- TeAsI (#11): r²SCAN+D3(BJ) effective mass of electrons 0.24 m₀
- C$_{7}$H$_{5}$P (#7), under uniaxial strain of -0.5% in the [010] direction: DFT-r2SCAN (remark: doubtful: the cell may not be fully relaxed) effective mass of electrons 2.47 m₀
- MgCdZn$_{2}$O$_{4}$ (#65): PBEsol+SOC effective mass of electrons 0.18 m₀
- CTe$_{2}$ (#60): vdW-DF3-opt2 (remark: doubtful) effective mass of electrons 0.73 m₀
- Ca$_{2}$AlNS$_{2}$ (#36): DFT-r2SCAN (remark: doubtful) effective mass of electrons 0.62 m₀
- Al$_{3}$InP$_{4}$S$_{12}$Se$_{4}$ (#1): DFT-HSE06 effective mass of electrons 0.83 m₀
- Cd3SbCl3 (Pm): DFT-PBEsol effective mass of electrons 0.17 m₀
- C$_{10}$H$_{4}$N$_{4}$S$_{4}$ (#14), P = 4 GPa: r²SCAN+rVV10 effective mass of electrons 2.18 m₀
- SiAsS$_{3}$ (#12): DFT (LDA) effective mass of electrons 0.46 m₀
- C$_{4}$H$_{20}$Cl$_{6}$Ir$_{2}$O$_{6}$ (#2), P = 4 GPa: rVV10 (remark: doubtful) effective mass of electrons 2.44 m₀
- GaS (R-3m), +1.2% uniaxial strain along [11-20]: DFT (LDA) (remark: doubtful) effective mass of electrons 0.33 m₀
- UO$_{3}$ (#191): WC (remark: doubtful) effective mass of electrons 1.80 m₀
- Pb$_{2}$SeBr$_{2}$ (#166), -3.6% uniaxial deformation along [1-100], cell otherwise fixed: DFT (LDA) effective mass of electrons 0.25 m₀
- CuZnHgBS4 (I-4), on the lattice of CuZnHgBSe4: DFT-HSE06 effective mass of electrons 0.17 m₀
- Cs3MoO3H3 (R3): DFT-PBEsol effective mass of electrons 1.08 m₀
- post-perovskite MgGeO$_{3}$: DFT-r2SCAN effective mass of electrons 0.31 m₀